{"formula": "ordered Al0.5In0.5Se2", "sg": "C2/m, #12", "xc": "HSE06+D3(BJ)", "remark": "doubtful: it includes the strain energy of another functional's geometry", "formation energy referenced to the C2/m phases of InSe2 and AlSe2 [meV/atom]": 22.22}
{"formula": "ordered Al0.75In0.25Se2", "sg": "Cm, #8", "xc": "rVV10", "remark": "doubtful: the cell and its end members may not have kept one structure", "formation energy referenced to the C2/m phases of InSe2 and AlSe2 [meV/atom]": 18.54}
{"formula": "ordered Al0.25In0.75Se2", "sg": "Cm, #8", "xc": "HSE06+D3(BJ)", "remark": "doubtful: it includes the strain energy of another functional's geometry", "formation energy referenced to the C2/m phases of InSe2 and AlSe2 [meV/atom]": 17.07}